Computed values

According to r²SCAN with a full core hole, an O atom (of a hydroxyl; neighbours In at 2.09 Å (which has 5 O), In at 2.17 Å (6 O); H at 0.980 Å; 0.98 Å from the defect) at interstitial H (charge +1; as a hydroxyl; nearest metals Zn at 2.3 Å, In at 2.6 Å, In at 2.8 Å, In at 2.9 Å and Zn at 3.2 Å) in indium zinc oxide (amorphous, 1 In per 2 Zn) (1 eV line broadening, absolute energy scale set by the measured peak of ZnO) (remark: not checked against measurements; a learned potential made the glass) has an O K-edge σ_abs at peak 1 of 2 of 0.97 Mb and a maximum cross-section σ_max of O K-edge absorption peak 2 of 2 of 1.28 Mb.
According to LAK with a full core hole on r²SCAN geometries, an O atom (neighbours Ga at 1.86 Å (which has 4 O), Zn at 1.95 Å (4 O), Zn at 1.95 Å (4 O)) in amorphous indium gallium zinc oxide with an atomic ratio of In:Ga:Zn = 1:1:4 (defect-free quenched configuration #5, spectral broadening 1 eV, measured ZnO peak used as the energy calibration standard) (remark: not checked against measurements; a learned potential made the glass) has an O K-edge σ_abs at peak 1 of 2 of 0.95 Mb and a maximum cross-section σ_max of O K-edge absorption peak 2 of 2 of 1.02 Mb.
According to r²SCAN with half a core hole, an O atom (neighbours Zn at 1.89 Å (which has 4 O), In at 2.07 Å (5 O), In at 2.14 Å (5 O), In at 2.34 Å (4 O); 2.79 Å from the defect) at an O vacancy (charge 0; the missing O was bonded to 3 In; nearest metals In at 1.5 Å, In at 1.9 Å, In at 2.7 Å, In at 2.8 Å and Zn at 2.9 Å) in indium zinc oxide (amorphous, 5 In per 1 Zn) (1 eV line broadening, absolute energy scale set by the measured peak of ZnO) (remark: not checked against measurements; a learned potential made the glass) has an O K-edge σ_abs at peak 1 of 3 of 1.09 Mb, a maximum cross-section σ_max of O K-edge absorption peak 2 of 3 of 0.83 Mb and a photoabsorption cross-section σ at the 3rd of 3 O K-edge peaks of 0.55 Mb.
At the r²SCAN with half a core hole level, an O atom (neighbours Zn at 1.90 Å (which has 4 O), Zn at 1.93 Å (4 O), Zn at 1.98 Å (4 O), Zn at 2.08 Å (4 O)) in gallium zinc oxide (amorphous, 1 Ga per 2 Zn) (defect-free cell from quench 7, reconstructed into a lower-energy geometry, 1 eV spectral smearing, energy scale anchored to the experimental peak of ZnO) (remark: not checked against measurements; a learned potential made the glass) shows an O K-edge σ_abs at peak 1 of 3 of 1.01 Mb, a maximum cross-section σ_max of O K-edge absorption peak 2 of 3 of 1.07 Mb and a photoabsorption cross-section σ at the 3rd of 3 O K-edge peaks of 0.68 Mb.
According to r²SCAN with half a core hole, an O atom (of a hydroxyl; neighbours Zn at 1.95 Å (which has 4 O), Zn at 2.00 Å (4 O); H at 0.983 Å; 0.98 Å from the defect) at interstitial H (charge +1; as a hydroxyl; nearest metals Zn at 2.4 Å, Zn at 2.6 Å, Zn at 3.1 Å, Ga at 3.1 Å and Zn at 3.1 Å) in gallium zinc oxide (amorphous, 1 Ga per 5 Zn) (1 eV line broadening, absolute energy scale set by the measured peak of ZnO) (remark: not checked against measurements; a learned potential made the glass) has an O K-edge σ_abs at peak 1 of 2 of 0.93 Mb and a maximum cross-section σ_max of O K-edge absorption peak 2 of 2 of 1.37 Mb.
According to r²SCAN with half a core hole, an O atom (neighbours In at 2.07 Å (which has 5 O), In at 2.21 Å (6 O), In at 2.26 Å (6 O), In at 2.51 Å (5 O); 2.67 Å from the defect) at an O vacancy (charge 0; the missing O was bonded to 4 In; nearest metals In at 1.4 Å, In at 2.0 Å, In at 2.4 Å, In at 2.5 Å and Zn at 3.3 Å) in amorphous In-Zn oxide (In:Zn = 1:1) (1 eV broadening, energy scale calibrated to ZnO's measured peak) (remark: not checked against measurements; a learned potential made the glass) has an O K-edge σ_abs at peak 1 of 3 of 0.88 Mb, a maximum cross-section σ_max of O K-edge absorption peak 2 of 3 of 0.98 Mb and a photoabsorption cross-section σ at the 3rd of 3 O K-edge peaks of 0.45 Mb.
According to r²SCAN with half a core hole, an O atom (neighbours Zn at 2.03 Å (which has 4 O), Zn at 2.09 Å (4 O), In at 2.10 Å (6 O), In at 2.20 Å (6 O)) in amorphous indium gallium zinc oxide with an atomic ratio of In:Ga:Zn = 4:2:3 (defect-free quenched configuration #5, spectral broadening 1 eV, measured ZnO peak used as the energy calibration standard) (remark: not checked against measurements; a learned potential made the glass) has an O K-edge σ_abs at peak 1 of 2 of 0.98 Mb and a maximum cross-section σ_max of O K-edge absorption peak 2 of 2 of 1.24 Mb.
According to r²SCAN with half a core hole, an O atom (neighbours Ga at 1.82 Å (which has 4 O), Ga at 1.87 Å (5 O), Ga at 2.03 Å (5 O); 2.81 Å from the defect) at an O vacancy (charge 0; the missing O was bonded to 1 In and 2 Ga; nearest metals Ga at 1.8 Å, In at 1.8 Å, Ga at 2.6 Å, Ga at 3.3 Å and Ga at 3.3 Å) in amorphous indium gallium zinc oxide with an atomic ratio of In:Ga:Zn = 1:4:1 (1 eV line broadening, absolute energy scale set by the measured peak of ZnO) (remark: not checked against measurements; a learned potential made the glass) has an O K-edge σ_abs at peak 1 of 4 of 0.93 Mb, a maximum cross-section σ_max of O K-edge absorption peak 2 of 4 of 1.31 Mb, a photoabsorption cross-section σ at the 3rd of 4 O K-edge peaks of 0.90 Mb and an O K-edge XAS intensity at the top of peak 4 of 4 (as a cross section) of 0.40 Mb.